We ran MACE-MPA-0 (machine-learned potential) on Pd2Au3In3 (P-62m) and found that its bulk elastic modulus is 82 GPa.
We ran GGA-PBEsol on Ni4BPb (P4/mmm) and found that its bulk elastic modulus is 160 GPa.